Computed values

1. Ge7C in P3m1: PBEsol density 5.388 g/cm³, mean distance to the nearest neighbour 2.275 Å, lattice constant a 3.828 Å, lattice constant c 12.64 Å, mean distance from the C site to its 4 nearest neighbours 2.205 Å